Simulation summary

- Co₃Cu₅ (Fmmm): r2SCAN DOS near EF (about ±0.4 eV) 0.616 states/eV per atom, spin polarisation near the Fermi level -55.67 %, maximum local spin moment 1.904 μB
- D0c Pt₃Al, Au_Al, substituted fraction x = 1/8: PBEsol DOS near EF (about ±0.4 eV) 0.664 states/eV per atom
- TiWP₂ (P-3m1): HSE06 DOS near EF (about ±0.4 eV) 0.328 states/eV per atom
- beta1-Cu3Al (Fm-3m), Zn substituting for Cu (next to 8 Cu), 8.33% Zn: PBEsol (remark: doubtful) DOS near EF (about ±0.4 eV) 0.298 states/eV per atom
- Ta₂CN (P-6m2), neutral V_Ta, simulation box of 36 atoms: r2SCAN DOS near EF (about ±0.4 eV) 0.474 states/eV per atom
- L12 Ni₃Ge, Mo_Ge, x_Mo = 11.1%: LDA DOS near EF (about ±0.4 eV) 0.628 states/eV per atom
- Ca₂RhPdSn₄ (Amm2): optB86b-vdW DOS near EF (about ±0.4 eV) 0.381 states/eV per atom
- Ti₄CrCN₄ (C2/m), neutral V_N (next to 2 Cr and 4 Ti), simulation box of 30 atoms: r2SCAN (remark: not the ground state) DOS near EF (about ±0.4 eV) 0.371 states/eV per atom, spin polarisation near the Fermi level 4.95 %, net spin magnetization integrated over the cell 6.206 μB, maximum local spin moment 2.510 μB
- Ta₂Mo₃CrC₆ (P3m1): r²SCAN+SOC DOS near EF (about ±0.4 eV) 0.424 states/eV per atom
- AgCu₂Al₂In₂ (Amm2): LDA DOS near EF (about ±0.4 eV) 0.361 states/eV per atom
- Ti3Nb2Ru6Al (Pmm2), Sc substituting for Ti (next to 8 Ru), 1 in 6: HSE06 (remark: doubtful: the average over energy may be far from the value at the Fermi level itself, and can even change the other way) DOS near EF (about ±0.4 eV) 0.191 states/eV per atom
- Zr16Zn15Cu (Fm-3m): r²SCAN-L DOS near EF (about ±0.4 eV) 0.598 states/eV per atom